Simulation summary

Compound, Symmetry, Case, Theory, Remark, CBM depth below vacuum [eV]
(112̄0) rhombohedral Li₄BaAs₂ surface, "R3̄m, No. 166", thickness t = 11.1 Å, r2SCAN, -, 2.48
(112̄0) trigonal Na₂LiCoH₆ surface, "P3̄m1, No. 164", thickness t = 10.0 Å, rev-vdW-DF2, -, 2.98
(010) monoclinic In₃Al₂PSb₄ surface, "Cm, No. 8", thickness t = 4.4 Å, r2SCAN, -, 3.62
AsP3, -, "Te substituting for As in a sheet, 1 in 12", PBEsol, doubtful, 4.42
Ag2SiAs2, I-42d, "(110) surface, 7.2 Å film", r²SCAN+D3(BJ)-ATM, -, 3.98
Mn2ZrWO8, Cmmm, "(010) surface, 10.5 Å film", PBEsol, not the ground state, 5.75
(001) orthorhombic KCuS surface, "Pnma, No. 62", thickness t = 15.5 Å, HISS, -, 2.07
(100) monoclinic Sr₄BiBr₅ surface, "C2/m, No. 12", thickness t = 9.2 Å, HSE06, -, 1.66
(100) monoclinic RbAgHgTe₂ surface, "C2/m, No. 12", thickness t = 6.9 Å, mBEEF, -, 3.27
(100) orthorhombic Cd₃S₂Te surface, "Imm2, No. 44", thickness t = 4.3 Å, r2SCAN, -, 3.50
(010) orthorhombic MgCdS₂ surface, "Pmmn, No. 59", thickness t = 15.9 Å, SCAN+rVV10, -, 3.83
CaCuO2, Cmcm, "(001) surface, 7.7 Å film", r2SCAN, -, 3.64
(100) tetragonal PbTe₂ surface, "I4/mcm, No. 140", thickness t = 6.9 Å, HSE06, doubtful, 4.79
SiS, -, free-standing 2D crystal, r2SCAN, -, 4.70
Sb₂Te₅, -, free-standing 2D crystal, SOGGA, -, 4.29
(100) tetragonal Sn₄GeSe₅ surface, "I4, No. 79", thickness t = 13.9 Å, PBEsol, -, 3.95